Computed values

Calculations on a neutral Cr vacancy in Nb2CrMn in P4/mmm (32-atom cell, from the pure elements) with MACE-MPA-0 (machine-learned potential) yield an energy of formation of 1.5 eV.